Simulation summary

[DFT-r2SCAN] Hf12Sn3TcO32 [C2] (remark: the magnetic order is undecided): maximum local moment m_max = 1.77 μB, J_s = 0.06 T, energy gain of the FM state over the most stable alternative spin configuration = 0.0 meV per magnetic atom
[DFT-r2SCAN] HfMnIr2 [P4/mmm]: maximum local moment m_max = 3.88 μB, J_s = 0.00 T, Fermi-level spin polarization magnitude = 0.00 %, energy gain of the FM state over the most stable alternative spin configuration = -111 meV per magnetic atom
[DFT-r2SCAN] V16Se15I [Cm]: maximum local moment m_max = 2.42 μB, J_s = 0.00 T, Fermi-level spin polarization magnitude = 0.00 %, energy gain of the FM state over the most stable alternative spin configuration = -208 meV per magnetic atom
[DFT-r2SCAN] Ni2O(PO4) [I41/amd] (remark: the magnetic order is undecided): maximum local moment m_max = 1.40 μB, J_s = 0.00 T, Fermi-level spin polarization magnitude = 0.00 %, energy gain of the FM state over the most stable alternative spin configuration = -6 meV per magnetic atom
[r2SCAN+U] Sr2V3O9 [Cc]: maximum local moment m_max = 0.71 μB, J_s = 0.00 T, energy gain of the FM state over the most stable alternative spin configuration = -4 meV per magnetic atom
[DFT-r2SCAN] FeAl6Si2 [P-62m]: maximum local moment m_max = 1.00 μB, J_s = 0.00 T, Fermi-level spin polarization magnitude = 0.00 %, energy gain of the FM state over the most stable alternative spin configuration = -13 meV per magnetic atom
[DFT-r2SCAN] Sc2Ni15Cu2 [R-3m]: maximum local moment m_max = 0.54 μB, J_s = 0.35 T, Fermi-level spin polarization magnitude = 67 %, energy gain of the FM state over the most stable alternative spin configuration = 27 meV per magnetic atom
[DFT-r2SCAN] Ag8Hg3FeGe4O16 [Imm2] (remark: the magnetic order is undecided): maximum local moment m_max = 3.55 μB, J_s = 0.11 T, Fermi-level spin polarization magnitude = 76 %, energy gain of the FM state over the most stable alternative spin configuration = -6 meV per magnetic atom
[r2SCAN+rVV10] PdB12S11O54 [P1]: maximum local moment m_max = 0.97 μB, J_s = 0.03 T
[DFT-r2SCAN] La5Pb3C [P63/mcm] (remark: the magnetic order is undecided): maximum local moment m_max = 0.13 μB, J_s = 0.05 T, Fermi-level spin polarization magnitude = 46 %
[r2SCAN+rVV10] IrMoSb4C6O6F26 [P1] (remark: the magnetic order is undecided): maximum local moment m_max = 0.41 μB, J_s = 0.02 T, energy gain of the FM state over the most stable alternative spin configuration = 0.0 meV per magnetic atom
[DFT-r2SCAN] Fe5Ni2 [I4/mmm]: maximum local moment m_max = 2.90 μB, J_s = 2.21 T, Fermi-level spin polarization magnitude = 57 %, energy gain of the FM state over the most stable alternative spin configuration = 35 meV per magnetic atom
[DFT-r2SCAN] NiIr7 [Fm-3m]: maximum local moment m_max = 1.15 μB, J_s = 0.27 T, Fermi-level spin polarization magnitude = 12 %, energy gain of the FM state over the most stable alternative spin configuration = 200 meV per magnetic atom
[DFT-r2SCAN] MnCo2Ga8 [I4/mmm]: maximum local moment m_max = 2.56 μB, J_s = 0.20 T, Fermi-level spin polarization magnitude = 83 %, energy gain of the FM state over the most stable alternative spin configuration = 27 meV per magnetic atom
[DFT-r2SCAN] TmNb2Fe9 [R-3m] (remark: 4f moments left out): maximum local moment m_max = 2.67 μB, J_s = 1.28 T, Fermi-level spin polarization magnitude = 11 %, energy gain of the FM state over the most stable alternative spin configuration = 34 meV per magnetic atom
[DFT-r2SCAN] Co3ZnN [Pm-3m]: maximum local moment m_max = 1.18 μB, J_s = 0.81 T, Fermi-level spin polarization magnitude = 35 %, energy gain of the FM state over the most stable alternative spin configuration = 42 meV per magnetic atom